First-principles data

formula, symmetry, theory, result
BeSe2Zn, P-4m2, r2SCAN, highest phonon frequency at q = 0 for the cell used in the calculation 512.7 cm⁻¹; mixing enthalpy with respect to F-43m ZnSe and F-43m BeSe 26.89 meV atom⁻¹
w-boron arsenide, -, PBEsol, highest phonon frequency at q = 0 for the cell used in the calculation 705.2 cm⁻¹
Ag2Pd3PtS6, P-3m1, r2SCAN, highest phonon frequency at q = 0 for the cell used in the calculation 338.6 cm⁻¹; mixing enthalpy with respect to P-3m1 Pd2AgS3 and P-3m1 Pt2AgS3 -6.484 meV atom⁻¹
AsNO, Cc, PBEsol, highest phonon frequency at q = 0 for the cell used in the calculation 972.2 cm⁻¹
Co2Ta3V, Fmm2, PET-OMat-S (machine-learned potential), highest phonon frequency at q = 0 for the cell used in the calculation 323.8 cm⁻¹
antimony oxysulfide (Sb2OS2), Cmc21, rVV10, highest phonon frequency at q = 0 for the cell used in the calculation 466.8 cm⁻¹
ordered Mg0.5Zn0.5Hf2, P4/mmm, PET-OMat-S (machine-learned potential), highest phonon frequency at q = 0 for the cell used in the calculation 218.6 cm⁻¹
ordered NaBr0.75I0.25, I-42m, r2SCAN, highest phonon frequency at q = 0 for the cell used in the calculation 181.8 cm⁻¹
AsPdSr, Cmcm, r2SCAN, highest phonon frequency at q = 0 for the cell used in the calculation 221.7 cm⁻¹
Na2Al2PoTe3, Fmm2, r2SCAN, highest phonon frequency at q = 0 for the cell used in the calculation 335.8 cm⁻¹; mixing enthalpy with respect to I4/mcm NaAlPo2 and I4/mcm NaAlTe2 2.383 meV atom⁻¹
ordered Ga1.5Al0.5O3, R-3, PBEsol, highest phonon frequency at q = 0 for the cell used in the calculation 741.9 cm⁻¹
AgBrF4Na4, Cm, r2SCAN, highest phonon frequency at q = 0 for the cell used in the calculation 348.8 cm⁻¹
TiSnO4, Cmmm, PET-OMat-S+D3(BJ) (machine-learned potential), highest phonon frequency at q = 0 for the cell used in the calculation 755.4 cm⁻¹
O6Os2Sr, P-31m, r2SCAN, highest phonon frequency at q = 0 for the cell used in the calculation 671.1 cm⁻¹
Sn2Si2CGe3, Amm2, r2SCAN, highest phonon frequency at q = 0 for the cell used in the calculation 542.6 cm⁻¹
In2KPbRbSn, Imm2, r2SCAN, highest phonon frequency at q = 0 for the cell used in the calculation 138.2 cm⁻¹; mixing enthalpy with respect to P4mm Rb2In2PbSn and P4mm K2In2PbSn 1.666 meV atom⁻¹
Ba2Pb3S6Sn, C2, HSE06, highest phonon frequency at q = 0 for the cell used in the calculation 243.2 cm⁻¹
C4KNaPt2Rb2, Cm, r2SCAN, highest phonon frequency at q = 0 for the cell used in the calculation 1839 cm⁻¹; mixing enthalpy with respect to P3m1 RbKPtC2 and P3m1 RbNaPtC2 -0.679 meV atom⁻¹
ZrSnSSe3, Cm, rVV10, highest phonon frequency at q = 0 for the cell used in the calculation 285.5 cm⁻¹
AlInWO6, P312, HSE06, highest phonon frequency at q = 0 for the cell used in the calculation 869.2 cm⁻¹; mixing enthalpy with respect to P-31m Al2WO6 and P-31m In2WO6 39.82 meV atom⁻¹
BrCs2H3K2, Pmmm, vdW-DF3-opt2, highest phonon frequency at q = 0 for the cell used in the calculation 698.5 cm⁻¹
BrH4ILiNaO2, Pm, r²SCAN+D3(BJ)-ATM, highest phonon frequency at q = 0 for the cell used in the calculation 3565 cm⁻¹
zinc-blende beryllium selenide, -, PBEsol, highest phonon frequency at q = 0 for the cell used in the calculation 610.3 cm⁻¹
ZrAgGa, P63/mmc, PET-OMat-S (machine-learned potential), highest phonon frequency at q = 0 for the cell used in the calculation 216.8 cm⁻¹